DFT results

HfZrTiTe6 (P3m1), Bi substituting for Hf, 1 in 4 / r2SCAN+SOC / density of electronic states g(E) within roughly 0.4 eV on either side of the Fermi level: 0.364 states/eV per atom
CaCoNiGe$_2$ (I$\bar{4}$m2) / HSE06 / density of electronic states g(E) within roughly 0.4 eV on either side of the Fermi level: 0.376 states/eV per atom / spin polarisation of the electronic states near the Fermi level: -0.53 % / largest atomic spin magnetic moment: 1.722 Bohr magnetons
SrHf$_7$C$_8$ (P4/mmm), distant pair / MS1 / density of electronic states g(E) within roughly 0.4 eV on either side of the Fermi level: 0.272 states/eV per atom
BaSi$_6$ (Cmcm), gallium incorporated on the silicon sublattice (site 2 of 3), site fraction 1/36 / r2SCAN+SOC / density of electronic states g(E) within roughly 0.4 eV on either side of the Fermi level: 0.300 states/eV per atom